r²SCAN predicts that a neutral Te vacancy defect (Vac_Te) (site 2 of 5) in ordered PdTe1.25S0.75 in P3m1 (36-atom supercell, elemental reference states) (remark: doubtful: it includes the strain energy of another functional's geometry) has a formation energy E_f of 0.49 eV.
PET-OMAD-S (machine-learned potential) gives a neutral Ca vacancy defect (Vac_Ca) (7-fold site) in AlGa2Ca4 in R-3m (28-atom supercell, elemental reference states) a formation energy E_f of 1.31 eV.
MACE-MPA-0 (machine-learned potential) predicts that a neutral Ar interstitial in Rb2TeO4 in I4/mmm (35-atom cell, from the pure elements) has a formation energy E_f of 1.40 eV.
r²SCAN gives a neutral Rh interstitial in LaRh2CoGa4 in R-3m (32-atom cell, from the pure elements) a formation energy E_f of 0.45 eV.
r2SCAN+rVV10 gives a neutral Se vacancy defect (Vac_Se) (site 2 of 4) in Pb7MgSe8 in P-1 (32-atom supercell, elemental reference states) (remark: doubtful: it includes the strain energy of another functional's geometry) a formation energy E_f of 2.67 eV.
SevenNet-0 (machine-learned potential) predicts that a neutral interstitial O atom (O_i) in ordered Zr1.5Ti0.5NbN3 in P1 (24-atom supercell, elemental reference states) has a formation energy E_f of -0.50 eV.
r²SCAN gives a neutral S vacancy defect (Vac_S) in a sheet of ordered Hf0.5Ti0.5S0.5Se1.5 (36-atom supercell, elemental reference states) a formation energy E_f of 2.38 eV.
r2SCAN+rVV10 gives a neutral W vacancy defect (Vac_W) in Co5MoWNb in Amm2 (32-atom supercell, elemental reference states) (remark: doubtful) a formation energy E_f of 2.74 eV.
r²SCAN gives a neutral S vacancy defect (Vac_S) (next to 4 Cd) in ZnCd5S2Te4 in P1 (24-atom supercell, elemental reference states) a formation energy E_f of 2.93 eV.
PET-OMat-S (machine-learned potential) gives a neutral Mg vacancy in MgCdZnSe3 in P3m1 (54-atom cell, from the pure elements) a formation energy E_f of 3.91 eV.
r2SCAN+rVV10 predicts that a neutral Te vacancy defect (Vac_Te) in Ag3RbTe2 in P-3m1 (36-atom supercell, elemental reference states) (remark: doubtful: it includes the strain energy of another functional's geometry) has a formation energy E_f of 2.47 eV.
LDA gives a neutral S vacancy defect (Vac_S) in MgBaS2O8 in R-3 (48-atom supercell, elemental reference states) (remark: doubtful: it includes the strain energy of another functional's geometry) a formation energy E_f of 13.96 eV.
r²SCAN gives a neutral O vacancy defect (Vac_O) (next to 1 Ag, 1 Pd and 2 Sc) in Ag3PdSc3O8 in C2/m (30-atom supercell, elemental reference states) a formation energy E_f of 2.28 eV.
GGA-PBEsol gives a neutral interstitial He atom (He_i) in Al2CdTe4 in P-42m (28-atom supercell, elemental reference states) a formation energy E_f of 0.49 eV.
mBEEF predicts that a neutral Cr vacancy in HfCr2 in Fd-3m (24-atom cell, Hf-rich) has a formation energy E_f of 3.54 eV.
GGA-PBEsol predicts that a neutral vanadium vacancy defect (Va_V) in MnCrV2 in Fm-3m (32-atom supercell, elemental reference states) has a formation energy E_f of 4.47 eV.
HSE predicts that a neutral native Cu interstitial (Cu_i) in Cu2AgSbS4 in I-42m (32-atom supercell, elemental reference states) (remark: doubtful: it includes the strain energy of another functional's geometry) has a formation energy E_f of 1.32 eV.
r2SCAN+SOC gives neutral Pd on the Au site (Pd_Au) in Zn3AuPd2 in P4/mmm (24-atom supercell, elemental reference states) (remark: doubtful: it includes the strain energy of another functional's geometry) a formation energy E_f of -0.73 eV.
rVV10 gives a neutral Bi vacancy in BiSb2Te4 in R-3m (28-atom cell, from the pure elements) (remark: doubtful) a formation energy E_f of -0.27 eV.
r²SCAN predicts that a neutral interstitial Cu atom (Cu_i) in Cs2SbSnH in P-1 (30-atom supercell, elemental reference states) has a formation energy E_f of 1.43 eV.
GGA-PBEsol predicts that a neutral Zr-on-Sc antisite (site 3 of 4) in Sc9ZrAl2 in P4/mmm (24-atom cell, from the pure elements) has a formation energy E_f of 0.00 eV.
r2SCAN+D3(BJ) gives a neutral S vacancy (site 4 of 4) in ZrSSe in P3m1 (36-atom cell, from the pure elements) a formation energy E_f of 3.78 eV.
r²SCAN gives a neutral Cd vacancy (site 3 of 4) in MgCd4HgTe6 in Cm (36-atom cell, from the pure elements) a formation energy E_f of 3.01 eV.
HSE predicts that neutral Al on the Cu site (Al_Cu) (next to 2 Al and 10 Cu) in AlCu7 in Fm-3m (32-atom supercell, Cu-rich conditions) (remark: doubtful: it includes the strain energy of another functional's geometry) has a formation energy E_f of 0.44 eV.